First-principles data

[r2SCANh] Sr2AuTaO6 in I4/m: net spin moment = 0.00 μ_B/atom
[r2SCAN+D4 with independent particles and HSE06's gap, at long wavelengths] TiSbI3Cl4 in P63mc, gap: HSE06, wavelength: 589, thickness: 500: static refractive index in the independent-particle approximation = 2.17, independent-particle birefringence Δn in the long-wavelength limit = 0.135